Calculated properties

| crystal | symmetry | system | method | remark | result |
|---|---|---|---|---|---|
| Ba5O13Sn4 | #139 | - | DD-PBE0 on r2SCAN+rVV10 geometries | - | calculated bandgap 3.36 eV |
| layered hexagonal phase of Al0.75Sc0.25N with hafnium on 6.25% of the cation sites and a compensating cation-vacancy concentration of 2.08% of those sites, constrained to stay flat | - | epitaxial constraint: wurtzite-phase (0001), biaxial strain -1%, single quasirandom configuration, Al32Sc12Hf3N48 | r2SCAN+rVV10 | the same calculation in HSE06 missed its lab check | calculated bandgap (counting any defect levels) 1.98 eV |